Simulation summary

We ran r²SCAN on the (101) surface plane of W₅Si₃ [I4/mcm] and found that its work function is 4.66 eV. We ran r²SCAN on the (110) surface plane of Ta₂Ge [I4/mmm] and found that its work function is 4.42 eV.